According to r²SCAN+rVV10, a surface Hf atom (bonded to 6 O, and to Cl of the adsorbate; 1.4 Å below the adsorbate-free surface's top heavy atom) beside intact adsorbed NbCl5 on a-HfO₂ functionalized with OH at 6.7 groups/nm² (θ = 0.84 nm⁻²) (remark: one small patch, and a learned potential made the glass; a bond of the surface opens) has a minimum Hf–O bond length of 2.02 Å, a maximum Hf–O bond length of 2.28 Å and a d(Hf–Cl_ads) of 2.63 Å.